Computed values

Task: estimate the r2SCAN meta-GGA result for Mn substituting for Cu at the Σ5 (310)[001] symmetric tilt grain boundary in θ-CuAl2 (1.1 solute atoms per nm²) (remark: may include another fault beside the boundary; the solute's site lies off the boundary plane; the functionals differ on the solute's moment).
Answer: magnetic moment of the Mn solute 2.74 μB